Simulation summary

When an In atom (bonded to 6 O; 2.86 Å from the defect) at interstitial H (charge -1; as a hydroxyl; nearest metals In at 2.6 Å, Ga at 2.8 Å, In at 2.9 Å, Ga at 3.0 Å and In at 3.1 Å) in amorphous In-Ga-Zn-O (In:Ga:Zn = 2:3:1) is calculated with HSE06 on r2SCAN geometries (remark: such values missed their lab check, which had only other elements; a learned potential made the glass; metals trap two of the electrons, and in HSE06 such forms are almost never as stable as charge +1; includes a lasting rearrangement of the glass), the indium-115 quadrupolar coupling C_Q is 243 MHz.
When an O vacancy holding one H in amorphous In-Ga-Zn oxide (In:Ga:Zn = 3:2:1) (charge -1, with H bonded to Ga at 1.52 Å, and 2.60 Å from the nearest O) is calculated with r²SCAN (remark: a learned potential made the glass; this method's wavenumbers just missed their lab check), the highest hydrogen mode frequency, harmonic is 2123 cm⁻¹ and the Bader charge of H is -0.33 e.
We ran DD-PBE0 on HSE06 geometries on lithium on the gallium site adjacent to zinc on the gallium site in hexagonal GaN (charge -1, spin 1, about Cs symmetry, nucleus: Ga with 4 N at 1.92 to 1.96 Å, 4.78 Å from the atom with the most spin, mean of 2 alike) and found that its C$_{Q}$(⁶⁹Ga) is 9.80 MHz and its integrated spin magnetization in the atom's Voronoi volume is -0.004 electrons.
When Ni at the Rh(111)/TiN(001) coincidence interface (one solute atom per 1.00 nm², with TiN strained 2.4% and -0.8% to fit a 16:11 surface-cell match at 4.3° rotation) is calculated with r²SCAN (remark: this method missed its lab check; an idealized interface, with no sites tried inside the TiN; the host has moments that may be an artifact), the ΔW$_{sep}$ per solute atom (Rice-Wang), solute on the Rh fracture surface, negative for embrittlement is -0.02 eV and the W$_{sep}$(segregated) − W$_{sep}$(clean), solute on the Rh free surface is 0.00 J m⁻².